First-principles data

According to HSE, V_O defect in the interface region of a-HfO2 on a-Al2O3 (d = 5.1 Å from interface 2 into a-Al2O3, local coordination 3 × Al) (remark: one site in one model; this method missed its lab check) has a one third of the trace of the 27Al hyperfine tensor A, atom with the most spin, charge state +1 of 627.4 MHz.
According to r²SCAN+rVV10, one NH3 molecule in organosilicate glass (SiCOH) with one methyl group to three Si (modelled as Si30C10O55H30) (at one cell's lowest site, centred 2.68 Å from the nearest atom of the undisturbed glass, closest contact H to H 2.51 Å, at rest) (remark: the glass is a bond-switching model) has a maximum guest harmonic frequency in the frozen-host approximation of 3560 cm⁻¹, a 2nd highest harmonic eigenfrequency of the guest with the glass immobilised of 3550 cm⁻¹, a 3rd highest harmonic frequency of the guest (host atoms fixed) of 3430 cm⁻¹, a harmonic vibrational frequency of the guest's 4th highest mode with the glass atoms frozen of 1640 cm⁻¹, a harmonic vibrational frequency of the guest's 5th highest mode with the glass atoms frozen of 1630 cm⁻¹ and a harmonic vibrational frequency of the guest's 6th highest mode with the glass atoms frozen of 1080 cm⁻¹.
According to harmonic transition-state theory on r²SCAN+rVV10//rev-vdW-DF2, the reaction CH2C* → CH2* + C* on Mo(321) (remark: the same calculation in rev-vdW-DF2 missed its lab check on barriers) has a base-10 logarithm of the forward reaction rate constant in s⁻¹ at 200 °C of 1.3, a base-10 logarithm of the forward reaction rate constant in s⁻¹ at 300 °C of 3.5, a base-10 logarithm of the forward reaction rate constant in s⁻¹ at 400 °C of 5.0 and a log10(k_rev/s⁻¹) at 300 °C, per site at unit coverages of 3.8.
At the HSE level, Y-doped wurtzite Zn0.67Mg0.33O with Y on 12.5% of cation sites and charge-compensating vacancies on 6.25% of cation sites (single-domain, fully relaxed Zn23Mg16Y6O48 supercell, one special quasi-random structure) (remark: the same calculation in r2SCAN+rVV10 missed its lab check; uncertain, as one strain is very soft) shows a piezoelectric tensor component d33 of 22.7 pm/V, a piezoelectric tensor component d31 of -9.1 pm/V and a piezoelectric tensor component d15 of -9.9 pm/V.
At the HISS level, interstitial H neighboring interstitial F (H_i–F_i) in alpha-quartz silicon(IV) oxide [P3221] (total spin moment of 1 μB in the +1 charge state and 0 μB in the 0 charge state, with a metastable structure in the +1 charge state) (remark: from an extrapolated curve; such values missed their lab check) shows an energy released on relaxing charge state +1 from the equilibrium geometry of charge state 0 to its own of 1.52 eV and a S_HR in charge state +1, from the geometry of charge state 0 of 43.
At the r²SCAN level, an O atom (bonded to 3 Ga; 3.60 Å from the defect) at interstitial H (charge +1; as a hydroxyl; nearest metals Ga at 2.5 Å, Ga at 2.7 Å, Ga at 2.8 Å, Ga at 2.8 Å and Ga at 2.8 Å) in amorphous Ga2O3 (remark: such values missed their lab check; a learned potential made the glass) shows a C_Q(¹⁷O) of 6.13 MHz and a quadrupolar asymmetry of 0.22.
At the PBE0-D3(BJ) level, gaseous POCl3 shows an electric dipole moment of 2.46 D, an orbital energy of the HOMO of -9.48 eV, a calculated H-L gap of 7.48 eV, a zero-point vibrational energy (ZPVE) of 25.8 kJ mol⁻¹, a standard molar entropy S°_m(298 K) of 325 J/(mol K) and a wavenumber of the strongest IR-active mode in the harmonic approximation of 594 cm⁻¹.
According to r²SCAN+rVV10, Au_2 cluster on the clean ZrN(100) surface (most favorable stacked or standing-up configuration) (remark: the program warned about an electronic state) has a shortest intracluster Au–Au distance of 2.48 Å, a d_min(N_surf) of 2.07 Å, a Σq_Bader over the cluster atoms of -0.59 e, a m_s of the cluster (Hirshfeld, net) of 0.0 Bohr magnetons and a metal–support adhesion energy of the whole cluster, with the free cluster held in its adsorbed shape (positive if bound) of 2.93 eV.